compound  case  method  remark  result
gas-phase reaction MoH2Cp2 + cyclo[NHSiH2NHSiH2] → MoH(cyclo[NSiH2NHSiH2])Cp2 + H2  second reactant: a molecular model of a silazane ring of two Si; surface modeled: silicon nitride  ωB97X-D3(BJ)  a structure keeps a stray imaginary mode  internuclear distance of the reacting H–N bond in the second reactant 1.00 angstrom; second-reactant Mayer bond order for the H–N bond that undergoes reaction 0.96
surface reaction N2H4(ads) → NH2NH(ads) + H(ads) on Mo(110) precovered with 2.3 ethylcyclopentadienyl groups per nm²  A = 1.75 nm²  rev-vdW-DF2  -  dTS(N-H), breaking bond 1.28 angstrom; modulus of the imaginary harmonic frequency of the transition structure on a rigid slab 1140 1/cm; net adsorbate charge at the transition state from Bader analysis -0.28 e; ZPE correction to the forward barrier -0.16 eV